DFT results

[PBEsol] Cu occupying Si sites at the coincidence-lattice interface of tetragonal MoSi2(110) against Ti-terminated TiN(111), A = 0.71 nm² per solute, coincidence lattice of 4:9 surface meshes, azimuthal rotation 0.1°, TiN strained by 0.9% and 0.6% (remark: not checked against measurements; an idealized interface, with no sites tried inside the TiN): segregation energy at the most stable site, relative to a substitutional site in bulk MoSi2 (negative = favorable segregation) = -0.31 eV
[r²SCAN] W on the Si site at the (114)[1-10] symmetric tilt grain boundary in C11b MoSi2, Si substitutional site, 2.6 Å off the boundary plane, 1 solute/0.81 nm² (remark: not checked against measurements): energy change on moving the solute from a substitutional site in bulk MoSi2 to the segregation site = -0.89 eV